PBEsol on r2SCAN+rVV10 geometries predicts that rutile TiO₂ with 2 Al_Ti and 1 V_O per 8-f.u. cell (most energetically favorable configuration examined, (001) film with +1% biaxial misfit strain, symmetry Cm, ideal rutile parent-cell axes a ≤ b) (remark: this method missed its lab check) has an optical permittivity along a of 5.48, an optical permittivity along b of 5.48 and an optical permittivity along c of 6.48.
DFT-PBEsol gives perovskite CaTiO₃ with 2 N substituting for O and 1 O vacancy per 8 formula units (most favorable arrangement found, cell and ions relaxed, space group P1, referred to pseudo-cubic axes a ≤ b ≤ c) (remark: the same calculation in PBEsol on the r2SCAN+rVV10 structure missed its lab check) an optical permittivity along a of 6.16, an optical permittivity along b of 6.42 and an optical permittivity along c of 6.18.
DFT-PBEsol gives perovskite-phase KNbO₃ (film orientation (001), biaxial strain +3%, space group Amm2 (No. 38), pseudocubic frame with a ≤ b) (remark: the same calculation in PBEsol on the r2SCAN+rVV10 structure missed its lab check) an optical permittivity along a of 4.77, an optical permittivity along b of 4.77 and an optical permittivity along c of 5.57.
DFT (LDA) predicts that a (111)-oriented rock-salt SrO/BaO superlattice (period of 1 + 1 cation planes, relaxed to zero stress, R3̄m, pseudocubic frame with a ≤ b ≤ c) (remark: the same calculation in PBEsol on the r2SCAN+rVV10 structure missed its lab check) has an optical permittivity along a of 4.14, an optical permittivity along b of 4.14 and an optical permittivity along c of 4.14.
DFT-PBEsol predicts that RP-phase Sr₂ZrO₄ ((001)-oriented film under 0% biaxial strain, space group P42/ncm, axes of the ideal Ruddlesden-Popper cell with a ≤ b) (remark: the same calculation in PBEsol on the r2SCAN+rVV10 structure missed its lab check) has an optical permittivity along a of 4.22, an optical permittivity along b of 4.22 and an optical permittivity along c of 4.17.
PBEsol on r2SCAN+rVV10 geometries gives the rutile modification of TiO₂ ((100) film at -1% biaxial strain, space group Pnnm, the ideal rutile cell's axes) (remark: this method missed its lab check) an optical permittivity along a of 7.41, an optical permittivity along b of 7.25 and an optical permittivity along c of 8.82.
DFT (LDA) predicts that (Sr, H) co-doped rutile TiO₂ (1 Ti-site Sr and 2 interstitial H in 8 f.u.) (stress-free Cm structure, most stable atomic arrangement found, ideal rutile cell setting (a ≤ b)) (remark: the same calculation in PBEsol on the r2SCAN+rVV10 structure missed its lab check; the rutile cell is partly reconstructed; one mode may be slightly unstable) has an optical permittivity along a of 5.87, an optical permittivity along b of 6.24 and an optical permittivity along c of 6.41.
DFT-PBEsol gives rutile TiO2 with 3 Zr for Ti in 8 formula units (one quasi-random cell, stress-free, space group Cm, the ideal rutile cell's axes a ≤ b) (remark: the same calculation in PBEsol on the r2SCAN+rVV10 structure missed its lab check) an optical permittivity along a of 6.07, an optical permittivity along b of 6.03 and an optical permittivity along c of 7.18.
PBEsol on r2SCAN+rVV10 geometries gives a (001) superlattice of rutile TiO2 and SnO2 (1 and 1 cation planes in turn, stress-free, space group Cmm2, the ideal rutile cell's axes a ≤ b) (remark: this method missed its lab check) an optical permittivity along a of 5.34, an optical permittivity along b of 5.34 and an optical permittivity along c of 6.27.
DFT (LDA) gives SrTiO₃ (perovskite, 4 f.u.) with Al-for-Ti substitution (×2) and O vacancy (×1) (minimum-energy configuration among those sampled, fully optimized, P4/mmm symmetry, a ≤ b ≤ c in pseudocubic notation) (remark: the same calculation in PBEsol on the r2SCAN+rVV10 structure missed its lab check) an optical permittivity along a of 4.74, an optical permittivity along b of 4.74 and an optical permittivity along c of 5.02.
DFT (LDA) predicts that rutile TiO₂ with 2 Al_Ti and 1 V_O per 12-f.u. cell (minimum-energy configuration among those sampled, fully optimized, Pm symmetry, axes as in undistorted rutile, ordered a ≤ b) (remark: the same calculation in PBEsol on the r2SCAN+rVV10 structure missed its lab check) has an optical permittivity along a of 6.21, an optical permittivity along b of 6.21 and an optical permittivity along c of 7.48.
DFT-PBEsol gives the rutile modification of TiO₂ ((001) film strained 25% of the way to the lattice of MoO2, space group I212121, the ideal rutile cell's axes a ≤ b) (remark: the same calculation in PBEsol on the r2SCAN+rVV10 structure missed its lab check; its symmetry isn't settled) an optical permittivity along a of 6.91, an optical permittivity along b of 6.91 and an optical permittivity along c of 8.65.